Simulation summary

Calculations on a Zn-on-Al substitution next to a Mg-on-Al substitution (Zn_Al–Mg_Al) in wurtzite aluminum nitride in P63mc, #186 (charge 0, spin 1, about Cs symmetry, nucleus: N with 2 Al at 1.88 Å, 1 Mg at 2.06 Å and 1 Zn at 2.06 Å, with the most spin) with DD-PBE0 on HSE06 geometries yield an a_iso(¹⁴N) of 7.21 MHz, a ¹⁴N anisotropic hyperfine constant b (A∥ = a + 2b) of 13.8 MHz, a quadrupolar coupling constant CQ for nitrogen-14 of 5.42 MHz and a spin density integrated over the atom's Voronoi cell of 0.651 electrons.